Calculated properties

| formula | symmetry | case | functional | result |
|---|---|---|---|---|
| wurtzite gallium nitride | P63mc | -1% (0001) biaxial strain | PBEsol | lowest zone-center optical phonon frequency (negative if imaginary) 135.4 cm-1 |
| O4 Si1 Sn1 | Cmmm | +1% (001) biaxial strain | PBEsol | lowest zone-center optical phonon frequency (negative if imaginary) 141.4 cm-1; average high-frequency dielectric constant 4.122 |
| Ga3 In1 N4 | P3m1 | uniaxial [0001] strain of -2.4% | PBE | hole effective mass (harmonic mean over directions) 0.490 mₑ; strain energy E_s 6.844 meV/atom; uniaxial stress (tension positive) -6.907 GPa |
| NaBiCl4 (sodium tetrachlorobismuthate) | - | isolated sheet, under an in-plane biaxial strain of +1% | PBEsol+D3 | electron affinity (EA) 4.7 eV |